| Crystal | Space group | Case | Theory | Average volume per atom [Å³/atom] |
|---|---|---|---|---|
| trigonal Al6As5Sb | P3m1 | +3% (0001) biaxial strain | PBEsol | 25.0 |